{"formula": "CaRbCl3", "sg": "I4/mcm", "xc": "DFT-r2SCAN", "calculated E_g [eV]": 6.04}
{"formula": "Ag4BaAs2(001) surface", "sg": "P42/mnm", "case": "6.4 Å slab", "xc": "HISS", "calculated E_g [eV]": 0.00}
{"formula": "CaLi2I4(110) surface", "sg": "C2/m", "case": "17.3 Å slab", "xc": "DFT-HSE06", "calculated E_g [eV]": 4.96}
{"formula": "BaPt4Al4", "case": "(101) film, about 8 Å thick (on the ordered crystal's own axes)", "xc": "DFT-HSE06", "calculated E_g [eV]": 0.00}